Computed values

According to r2SCAN ΔSCF on r2SCAN+rVV10 geometries, a surface Ti atom (bonded to 5 N, and to O of the adsorbate; 0.1 Å below the adsorbate-free surface's top heavy atom) beside intact adsorbed acetic acid on TiN(100) (clean surface) (adsorption density 0.86 nm⁻²) (remark: its lab check passed, but had no case like this) has a ΔEB(Ti 2p3/2) relative to the substrate line of 0.19 eV, an initial-state contribution to the Ti 2p3/2 core-level shift relative to the substrate peak of 0.31 eV and a core-hole screening contribution to the Ti 2p3/2 BE shift relative to the substrate signal of -0.12 eV. At the PBEsol ΔSCF on r2SCAN+rVV10 geometries level, a surface Ti atom (bonded to H and 7 Si, and to C and Al of the adsorbate; 0.1 Å above the adsorbate-free surface's top heavy atom) beside intact adsorbed AlMe2Cl on bare C54-TiSi2(001) (coverage 0.64 per nm²) (remark: its lab check passed, but had no case like this; the thin slab distorts; the surface is metastable, as it has a lower form; at best metastable, as a reacted form is lower) shows a ΔEB(Ti 2p3/2) relative to the substrate line of 0.65 eV.